First-principles data

Calculations on orthorhombic ordered CdS₀.₂₅Se₀.₇₅ (No. 25) with r2SCAN yield a unit-cell parameter a of 4.293 Å, a lattice constant b of 8.589 Å and a c of 6.060 Å.

Calculations on a Zn(Al) center (next to 4 Co and 4 Ti) in tetragonal intermetallic TiTaCo₂Al₄ (No. 99) (doped with 6.25% zinc) with r2SCAN yield a unit-cell parameter a of 3.834 Å, a c of 7.809 Å, an average nearest-neighbor distance at the 8-coordinate dopant site of 2.613 Å and a ΔV/V (per-atom volumes) of -0.223 %.

With PET-OMat-S+D3(BJ) (machine-learned potential), we obtain for orthorhombic AlIn₃P₂Sb₂ (No. 38) an arithmetic mean of the Voigt and Reuss shear moduli of 25.59 GPa, a modulus of elasticity (Hill average) of 66.27 GPa, a polycrystalline Poisson's ratio ν (Hill average) of 0.295 and a Vickers hardness predicted by an empirical model of 3.864 GPa.

With PBEsol, we obtain for a (101̄1) slab of rhombohedral iron rhodium silicide FeRh₄Si₂ (No. 166) (slab thickness = 3.5 Å) an E_vac − EF of 4.57 eV.

Calculations on a (101̄1) slab of rhombohedral intermetallic Ni₂AuIn₄ (No. 166) (slab thickness = 10.7 Å) with PBEsol yield a density of states within about 0.2 eV of the Fermi energy of 0.451 states/eV per atom.

Calculations on a (100) slab of monoclinic LuHOSe (No. 11) (slab thickness = 15.2 Å) with HSE06 yield a z_max − z_min of the slab's atomic positions of 13.87 Å and a shortest interatomic distance of 0.970 Å.

With r2SCAN+rVV10, we obtain for a Co(Pd) center in rhombohedral palladium tin antimonide Pd₂Sn₄Sb (No. 166) (substituted fraction x = 1/8) (remark: doubtful) a substitutional energy of 1.25 eV.

With r2SCAN, we obtain for a (101̄0) slab of rhombohedral cadmium tin selenide CdSn₃Se₄ (No. 166) (slab thickness = 3.6 Å) a CBM depth below vacuum of 4.33 eV.

Calculations on monoclinic Zn₂SrK₂Se₂S₂ (No. 8) with PBEsol+D3(BJ) (remark: doubtful: it includes the strain energy of another functional's geometry) yield a mixing energy relative to K₂SrZn₂S₄ and K₂SrZn₂Se₄ in the C2/m structure of 4.643 meV atom⁻¹.

Calculations on a neutral Ag vacancy in AgCu2 (I4/mmm) (27-atom cell, Cu-rich) with BLYP (remark: doubtful: it includes the strain energy of another functional's geometry) yield a formation energy of 0.25 eV.

With PBEsol, we obtain for a Se(S) center in rock-salt ScS (No. 225) (doped with 6.25% selenium) a density of states within about 0.4 eV of the Fermi energy of 0.531 states/eV per atom.

With HSE06, we obtain for an Au(Ir) center (next to 3 In and 6 Y) in hexagonal intermetallic Y₃Ir₂In₄ (No. 174) (doped with 8.33% gold) a density of states within about 0.4 eV of the Fermi energy of 0.428 states/eV per atom.

With r2SCAN, we obtain for the (100) surface of Hf5CN4 (C2/m) (13.9 Å film) a surface energy per unit area of 2.59 J m-2.

With SevenNet-l3i5 (machine-learned potential), we obtain for monoclinic Sn₂Sb₃O₁₀ (No. 12) a ΔEf of -1.37 eV atom⁻¹.

Calculations on the (110) surface of NbMnFeAl (F-43m) (8.3 Å film) with PBEsol yield a mean nearest-neighbour (NN) spacing of 2.486 Å, a z_max − z_min of the slab's atomic positions of 6.449 Å and a shortest interatomic distance of 2.425 Å.

Calculations on a Va(W)⁰ center (site 2 of 2) in orthorhombic tungsten molybdenum vanadium selenide W₂MoVSe₈ (No. 25) (24-atom cell, chemical potentials of the pure elements) with r2SCAN+rVV10 yield a formation energy of 5.00 eV.

With PBEsol, we obtain for an Ag(Ni) center in orthorhombic intermetallic Pd₄NiCuSn₂ (No. 47) (substituted fraction x = 1/4) a density of states within about 0.4 eV of the Fermi energy of 0.415 states/eV per atom.

With TASK, we obtain for a v(Sb)⁰ center (site 2 of 3) in trigonal ordered AlAs₀.₂₅Sb₀.₇₅ (No. 156) (72-site supercell) (remark: doubtful) a total spin magnetic moment of the cell of 0.500 Bohr magnetons and a maximum atom-resolved spin moment of 0.041 Bohr magnetons.

With r2SCAN+rVV10, we obtain for a Va(Pd)⁰ center (site 1 of 4) in tetragonal intermetallic Ti₂VPd₉ (No. 123) (48-site supercell) a density of states within about 0.4 eV of the Fermi energy of 0.438 states/eV per atom, a spin polarization near EF of 44.12 %, a total spin magnetic moment of the cell of 7.05 Bohr magnetons and a maximum atom-resolved spin moment of 1.962 Bohr magnetons.

With HSE06, we obtain for hexagonal intermetallic MnFe₃ (No. 194) (remark: doubtful: it includes the strain energy of another functional's geometry) a ΔEf of 0.13 eV atom⁻¹.

With HSE06@PBE, we obtain for a (101̄0) slab of wurtzite CdSe (slab thickness = 7.5 Å) a computed minimum vertical band gap of 2.099 eV. Measurements on bulk CdSe (P63mc) find a band gap of 1.7 eV (300 K).

Calculations on an As(S) center in tetragonal HgMnC₄N₄S₄ (No. 82) (substituted fraction x = 1/8) with HSE06 (remark: doubtful) yield a computed widest band gap in the vicinity of the Fermi level of 1.884 eV.

Calculations on monoclinic SnHgCu₂STe₃ (No. 8) with PBEsol yield a volume of 27.2 Å³ per atom.

Calculations on a (001) slab of tetragonal ordered YAs₀.₂Sb₀.₈ (No. 139) (slab thickness = 15.1 Å) with SevenNet-0 (machine-learned potential) yield a surface energy per unit area of 0.55 J m-2.

Calculations on Cd5HgS6 (P2) with r2SCAN yield a unit-cell parameter a of 5.897 Å, a lattice constant b of 5.897 Å and a c of 9.318 Å.

Calculations on tetragonal intermetallic NbZn (No. 129) with r2SCAN+D3(BJ)+SOC yield a volume of 16.3 Å³ per atom.

Calculations on the (010) surface of SrWO4 (P2/c) (17.3 Å film) with HSE06 yield a computed minimum vertical band gap of 5.010 eV.

With PBEsol, we obtain for a neutral Sb-on-Ga antisite (next to 3 As and 3 Sb) in In4Ga3As2Sb5 (P1) (28-atom cell, from the pure elements) a formation energy of 0.09 eV.

Calculations on a Mn(V) center in tetragonal intermetallic V₂Ru₃ (No. 139) (substituted fraction x = 1/10) with r2SCAN yield a substitutional energy of 0.31 eV.

Calculations on a (010) slab of monoclinic strontium antimonide SrSb₂ (No. 11) (slab thickness = 8.7 Å) with HSE06 yield a computed band gap of 0.00 eV.

With PBEsol, we obtain for Ag3Cu5 (Cmmm) a volume of 13.5 Å³ per atom.

With PBEsol, we obtain for a Ru(Ta) center (6-fold site) in orthorhombic LiSrHTa₂O₇ (No. 40) (doped with 25% ruthenium) (remark: doubtful: the moment doesn't fit the electron count, so bands are partly filled on this k-mesh) a computed widest band gap in the vicinity of the Fermi level of 0.468 eV and a computed occupied-unoccupied gap of 0.000 eV.